First-principles data

monoclinic YbHOSe [P21/m]
functional: GGA-PBEsol
remark: 4f levels left out
shear modulus (Hill average): 29.34 GPa
Young's modulus (Hill average): 77.64 GPa
Poisson's ratio (Hill average): 0.323
longitudinal speed of sound in a polycrystal: 3.936 km/s
transverse speed of sound in a polycrystal: 2.011 km/s

orthorhombic GaAl2Zn3Pt6 [Cmmm]
functional: GGA-PBEsol
lowest optical phonon at the zone centre (negative if imaginary): 53.86 cm⁻¹

Al2TeSe, sheet
functional: HSEsol
remark: doubtful
ionization energy: 5.9 eV

BaBi2Nb2O9 [I4/mmm]
functional: DD-RSH-CAM
computed smallest direct gap: 3.977 eV
median energy of the optical transitions: 8.517 eV

monoclinic SnIBr2 [C2/m], -3% biaxial strain in the (001) plane, other dimensions held
functional: r2SCAN+D3(BJ)
energy relative to the unstrained cell: 5.678 meV/atom
mean in-plane stress, positive in tension: -0.757 GPa

tetragonal GaNa3Te4 [I-42m]
functional: HSE06 hybrid DFT
formation energy: -0.4 eV per atom

rhombohedral GaHf2N [R-3m], -0.5% uniaxial strain along [11-20]
functional: GGA-PBEsol
volume: 15 Å³ per atom

trigonal Zn3SiGe2C3S3 [P31c]
functional: rSCAN
remark: doubtful: it includes the strain energy of another functional's geometry
formation energy: -0.1 eV per atom

trigonal OsBaGeO6 [P-31c]
functional: r2SCAN meta-GGA
remark: doubtful: the gap is so narrow that the bands may be inverted
hole mass (harmonic mean over directions): 1.966 m_e

tetragonal IrLaMgGe2 [I-4m2]
functional: r2SCAN meta-GGA
volume: 20 Å³ per atom

hexagonal Ru3PuB2 [P6/mmm]
functional: GGA-PBEsol
formation energy: -0.5 eV per atom

orthorhombic Nb6ZrHfN8 [Fmmm]
functional: SevenNet-0 (machine-learned potential)
formation energy: -1.2 eV per atom